Relaxed structures from a DFT study of the etch step (*Si)2(*SiH)Si(NH2) + HF(g) + HF(g) → (*Si)2(*SiH)SiF + HF(g) + NH3(g) (HF replacing NH2, with a second HF as the proton's relay) on Si(100)-(2×1), with one NH2 and one H on each dimer, and every NH2 on the same side of the row

They can include metastable forms, forms that only their symmetry keeps from distorting, and reference structures, such as a clean host or a free molecule. Many lattices were held, and may come from another functional. Learned potentials proposed many of the starting structures, and made any amorphous part.

A slab (2 F, 30 H, 4 N and 56 Si atoms), relaxed in r2SCAN+rVV10 with the first 32 atoms held:
92
Lattice="10.8715 0 0 0 10.8715 0 0 0 27.5" pbc="T T F"
H 0.806 0.806 6.005
H 6.239 0.804 6
H 1.912 1.912 6.005
H 7.35 1.914 6
H 3.524 3.524 6.005
H 8.957 3.522 6
H 4.63 4.63 6.005
H 10.068 4.632 6
H 0.804 6.239 6
H 6.242 6.242 6.005
H 7.348 7.348 6.005
H 1.914 7.35 6
H 3.522 8.957 6
H 8.959 8.959 6.005
H 4.632 10.068 6
H 10.066 10.066 6.005
Si 0 0 6.928
Si 5.436 0 6.928
Si 2.718 2.718 6.928
Si 8.154 2.718 6.928
Si 0 5.436 6.928
Si 5.436 5.436 6.928
Si 2.718 8.154 6.928
Si 8.154 8.154 6.928
Si 4.077 1.359 8.287
Si 9.513 1.359 8.287
Si 1.359 4.077 8.287
Si 6.795 4.077 8.287
Si 4.077 6.795 8.287
Si 9.513 6.795 8.287
Si 1.359 9.513 8.287
Si 6.795 9.513 8.287
Si 8.132 0.023 9.643
Si 5.461 2.694 9.639
Si 10.848 2.739 9.643
Si 8.177 5.41 9.639
Si 2.695 5.461 9.642
Si 0.022 8.136 9.642
Si 5.411 8.177 9.642
Si 2.736 10.848 9.642
Si 1.349 1.351 10.92
Si 4.08 4.076 10.909
Si 6.795 6.791 10.909
Si 9.519 9.521 10.922
Si 6.798 1.361 11.079
Si 9.509 4.073 11.079
Si 1.363 6.804 11.078
Si 4.068 9.508 11.079
Si 2.724 2.709 12.215
Si 5.442 5.428 12.229
Si 8.162 8.145 12.219
Si 0.002 10.869 12.261
Si 8.165 2.705 12.488
Si 0.001 5.44 12.462
Si 2.715 8.156 12.495
Si 5.432 10.869 12.464
Si 4.002 1.427 13.711
Si 1.434 4.004 13.687
Si 6.728 4.142 13.717
Si 4.161 6.717 13.718
Si 9.443 6.865 13.715
Si 6.872 9.438 13.692
Si 9.59 1.285 13.762
Si 1.29 9.586 13.757
Si 4.931 3.213 14.924
Si 3.226 4.919 14.913
Si 7.656 5.934 14.929
Si 5.961 7.648 14.921
Si 10.36 8.653 14.949
Si 2.218 0.515 14.952
Si 0.536 2.24 14.962
Si 8.636 10.343 14.967
H 5.286 2.834 16.325
H 8.034 5.575 16.33
F 2.957 8.276 16.338
H 2.591 0.194 16.361
H 10.707 8.274 16.354
N 5.445 8.156 16.547
H 3.972 8.329 16.463
N 0.311 2.79 16.609
N 2.862 5.386 16.591
N 8.084 10.599 16.609
H 2.518 6.347 16.661
H 7.47 0.519 16.765
H 10.456 3.48 16.765
H 5.995 8.933 16.907
H 2.214 4.75 17.051
H 5.499 7.37 17.204
H 0.248 2.079 17.327
H 4.185 5.451 17.277
H 8.783 10.576 17.341
F 5.135 5.562 17.63

A slab (2 F, 30 H, 4 N and 56 Si atoms), relaxed in r2SCAN+rVV10 with the first 32 atoms held:
92
Lattice="10.8715 0 0 0 10.8715 0 0 0 27.5" pbc="T T F"
H 0.806 0.806 6.005
H 6.239 0.804 6
H 1.912 1.912 6.005
H 7.35 1.914 6
H 3.524 3.524 6.005
H 8.957 3.522 6
H 4.63 4.63 6.005
H 10.068 4.632 6
H 0.804 6.239 6
H 6.242 6.242 6.005
H 7.348 7.348 6.005
H 1.914 7.35 6
H 3.522 8.957 6
H 8.959 8.959 6.005
H 4.632 10.068 6
H 10.066 10.066 6.005
Si 0 0 6.928
Si 5.436 0 6.928
Si 2.718 2.718 6.928
Si 8.154 2.718 6.928
Si 0 5.436 6.928
Si 5.436 5.436 6.928
Si 2.718 8.154 6.928
Si 8.154 8.154 6.928
Si 4.077 1.359 8.287
Si 9.513 1.359 8.287
Si 1.359 4.077 8.287
Si 6.795 4.077 8.287
Si 4.077 6.795 8.287
Si 9.513 6.795 8.287
Si 1.359 9.513 8.287
Si 6.795 9.513 8.287
Si 8.133 0.023 9.643
Si 5.463 2.7 9.642
Si 10.846 2.74 9.641
Si 8.166 5.414 9.641
Si 2.697 5.461 9.642
Si 0.027 8.135 9.641
Si 5.411 8.176 9.645
Si 2.742 10.839 9.637
Si 1.35 1.339 10.903
Si 4.09 4.091 10.918
Si 6.786 6.792 10.924
Si 9.521 9.518 10.916
Si 6.796 1.361 11.079
Si 9.499 4.074 11.072
Si 1.37 6.807 11.078
Si 4.071 9.506 11.085
Si 2.74 2.684 12.185
Si 8.169 8.145 12.215
Si 5.419 5.459 12.27
Si 0.005 10.868 12.253
Si 10.863 5.446 12.443
Si 8.155 2.713 12.489
Si 2.723 8.152 12.508
Si 5.445 10.86 12.467
Si 1.423 3.974 13.617
Si 9.596 1.294 13.748
Si 4.005 1.415 13.707
Si 6.723 4.158 13.729
Si 9.448 6.867 13.716
Si 6.9 9.442 13.688
Si 1.283 9.578 13.75
Si 4.171 6.772 13.804
Si 3.202 4.89 14.828
Si 2.221 0.501 14.945
Si 0.548 2.234 14.943
Si 4.924 3.21 14.924
Si 7.661 5.944 14.94
Si 6.014 7.707 15.008
Si 10.355 8.658 14.951
Si 8.658 10.379 14.97
H 5.241 2.861 16.344
H 8.068 5.553 16.326
H 10.711 8.268 16.347
H 2.598 0.174 16.352
H 1.795 5.949 16.43
N 2.486 5.198 16.508
F 2.716 8.018 16.473
N 0.339 2.825 16.589
N 5.88 8.297 16.627
N 8.304 10.842 16.604
H 10.449 3.487 16.713
H 5.366 9.17 16.706
H 7.88 0.876 16.757
H 1.999 4.362 16.857
H 3.301 7.505 17.122
H 3.214 5.634 17.212
H 7.83 10.143 17.168
H 0.23 2.099 17.291
H 5.457 7.638 17.285
F 3.999 6.609 17.854
